Simulation summary

[DFT-LDA] V5RhZn2 [No. 115] (remark: doubtful: it includes the strain energy of another functional's geometry): formation energy from the elements = -0.14 eV atom⁻¹
[GGA-PBEsol] RuPt [P4/mmm]: electronic DOS in a window of about ±0.4 eV centered on the Fermi energy = 1.313 states/eV per atom, polycrystalline shear modulus in the Voigt-Reuss-Hill approximation = 168.8 GPa, isotropic Young's modulus in the Voigt–Reuss–Hill (VRH) scheme = 430.6 GPa, max. Γ phonon freq. (computed cell) = 210.9 cm^-1, ΔE_mix vs. Fm-3m Pt and Fm-3m Ru = 14.96 meV per atom, Poisson's ratio (Hill) = 0.276